[PBEsol ΔSCF on r2SCAN+rVV10 geometries] clean C54-TiSi2(001), surface Ti atom (bonded to 7 Si, and to F and 2 C of the adsorbate; 0.2 Å above the adsorbate-free surface's top heavy atom) beside reacted hexafluorobutadiene (split into C4F3 (on Si and Ti) and 3 × F (on Ti)), adsorbate coverage of 0.64 per nm² (remark: its lab check passed, but had no case like this; the thin slab distorts; the surface is metastable, as it has a lower form; its calibration, in a metal, may not carry over; other products may be lower): Ti 2p3/2 core-level binding energy relative to EF (calibrated against one experimental peak) = 454.47 eV
[RPBE ΔSCF on r2SCAN+rVV10 geometries] bare TiN(100), surface Ti atom (bonded to 5 N, and to Cl of the adsorbate; 0.1 Å above the adsorbate-free surface's top heavy atom) beside adsorbed atomic Cl, coverage 0.86 per nm² (remark: its lab check passed, but had no case like this; its calibration, in a metal, may not carry over): Ti 2p3/2 core-level binding energy relative to EF (calibrated against one experimental peak) = 455.20 eV